Simulation summary

Formula & Space group & System & Functional & Remark & Calculated min. direct gap [eV] \\
\hline
monoclinic SiWO$_{5}$ & Pm, #6 & (001)-plane biaxial strain: +1% & HSE06@PBE & - & 4.219 \\
monoclinic ScYSi$_{2}$O$_{7}$ & C2, #5 & - & DFT-HSE06 & - & 6.814 \\
rhombohedral GaScN$_{2}$ & R$\bar{3}$m, #166 & - & SCAN & - & 1.667 \\
tetragonal InY$_{3}$N$_{4}$ & I4/mmm, #139 & - & optB86b-vdW & - & 0.898 \\
trigonal Ga$_{4}$Se$_{3}$S & P3m1, #156 & (0001)-plane biaxial strain: +2%, cell clamped out of plane & DFT (LDA) & - & 0.374 \\
HfZrSe4 & C2/m & -1% uniaxial strain along [100] & DFT-PBE & doubtful: the gap is so narrow that the bands may be crossed or inverted & 0.139 \\
triclinic Na$_{4}$TeO$_{5}$ & P$\bar{1}$, #2 & (100)-plane biaxial strain: -3.6%, cell clamped out of plane & PBE0@PBE & - & 4.788 \\
trigonal Pb$_{2}$SiGeN$_{4}$ & P3m1, #156 & (0001)-plane biaxial strain: -1% & r2SCAN+rVV10 & - & 1.840 \\